DFT results

At the r²SCAN with semicore states level, an O atom (bonded to 1 In, 1 Ga and 1 Zn at 1.86 to 2.08 Å) in a-InGaZnO4 (low density, 4.75 g/cc) (quenched, defect-free, sample ID 4) (remark: such values missed their lab check; a learned potential made the glass) shows a ¹⁷O quadrupolar coupling constant C_Q of 4.87 MHz.